## Ba6TeS5 (C2/m)
r²SCAN+rVV10 results
G: 24.6 GPa
Young's modulus: 62.0 GPa
Poisson's ratio (μ): 0.26
D_calc: 4.48 g/cm^3
bulk modulus B: 43.2 GPa
universal anisotropic index: 1.0

## Y5MgAg4 (P4/mmm)
r2SCAN results
G: 27.0 GPa
Young's modulus: 70.7 GPa
Poisson's ratio (μ): 0.31
D_calc: 6.08 g/cm^3
bulk modulus B: 62.2 GPa
universal anisotropic index: 0.67

## BaIn2Se4 (I422)
r²SCAN+rVV10 results
G: 18.0 GPa
Young's modulus: 45.0 GPa
Poisson's ratio (μ): 0.25
D_calc: 5.23 g/cm^3
bulk modulus B: 29.6 GPa
universal anisotropic index: 0.32

## C8H8BrNO2 (P21)
r²SCAN+rVV10 results
G: 5.3 GPa
Young's modulus: 14.0 GPa
Poisson's ratio (μ): 0.31
D_calc: 1.89 g/cm^3
bulk modulus B: 11.6 GPa
universal anisotropic index: 2.3

## Ca3Ag2Zn (P4/mmm)
r2SCAN results
G: 16.6 GPa
Young's modulus: 43.7 GPa
Poisson's ratio (μ): 0.31
D_calc: 4.48 g/cm^3
bulk modulus B: 39.1 GPa
universal anisotropic index: 0.18

## NbSe3 (P21/m)
r²SCAN+rVV10 results
G: 28.7 GPa
Young's modulus: 73.3 GPa
Poisson's ratio (μ): 0.28
D_calc: 6.41 g/cm^3
bulk modulus B: 48.3 GPa
universal anisotropic index: 4.2
experiment: NbSe3 (monoclinic, Pm): density = 6.406 g/cm³

## Hf2AuIn (P4/mmm)
r2SCAN results
G: 53.3 GPa
Young's modulus: 140 GPa
Poisson's ratio (μ): 0.31
D_calc: 13.8 g/cm^3
bulk modulus B: 125 GPa
universal anisotropic index: 0.62

## TlMo2O2Cl7 (P-1)
r²SCAN+U+rVV10 results
G: 8.2 GPa
Young's modulus: 21.4 GPa
Poisson's ratio (μ): 0.30
D_calc: 3.96 g/cm^3
bulk modulus B: 17.8 GPa
universal anisotropic index: 2.5

## AgSeO4 (P-1)
r2SCAN results
G: 13.1 GPa
Young's modulus: 33.9 GPa
Poisson's ratio (μ): 0.30
D_calc: 4.54 g/cm^3
bulk modulus B: 22.6 GPa
universal anisotropic index: 6.9

## La2ScRh4Sb3 (P-4m2)
r2SCAN results
G: 27.3 GPa
Young's modulus: 76.0 GPa
Poisson's ratio (μ): 0.39
D_calc: 8.46 g/cm^3
bulk modulus B: 116 GPa
universal anisotropic index: 0.80

## MgMn2Se3 (Immm)
r2SCAN results
G: 42.6 GPa
Young's modulus: 106 GPa
Poisson's ratio (μ): 0.25
D_calc: 5.09 g/cm^3
bulk modulus B: 70.4 GPa
universal anisotropic index: 0.00

## Ag2CuVTe4 (P-42m)
r²SCAN+rVV10 results
G: 11.6 GPa
Young's modulus: 30.3 GPa
Poisson's ratio (μ): 0.31
D_calc: 6.00 g/cm^3
bulk modulus B: 26.2 GPa
universal anisotropic index: 0.36

## Rb3HSe2O8 (C2/c)
r2SCAN results
G: 11.7 GPa
Young's modulus: 30.2 GPa
Poisson's ratio (μ): 0.29
D_calc: 3.75 g/cm^3
bulk modulus B: 23.6 GPa
universal anisotropic index: 0.73

## EuAl2Se4 (Cccm)
r²SCAN+rVV10 results
G: 24.3 GPa
Young's modulus: 60.2 GPa
Poisson's ratio (μ): 0.24
D_calc: 4.78 g/cm^3
bulk modulus B: 36.7 GPa
universal anisotropic index: 0.49
experiment: EuAl2Se4 (orthorhombic): density = 4.75 g/cm³ (X-ray density)

## KNa4GeAs3 (Pnma)
r²SCAN+rVV10 results
G: 12.9 GPa
Young's modulus: 33.3 GPa
Poisson's ratio (μ): 0.30
D_calc: 3.07 g/cm^3
bulk modulus B: 27.2 GPa
universal anisotropic index: 0.86

## BaLa2TiN4 (Cmcm)
r2SCAN results
G: 44.3 GPa
Young's modulus: 117 GPa
Poisson's ratio (μ): 0.32
D_calc: 5.89 g/cm^3
bulk modulus B: 105 GPa
universal anisotropic index: 0.70